First-principles data

DFT-r2SCAN gives monoclinic BiNbO4 [C2/c] (+0.75% (010) biaxial strain) an E_strain of 1.166 meV atom⁻¹ and an avg. in-plane stress (+ = tension) of 2.131 GPa.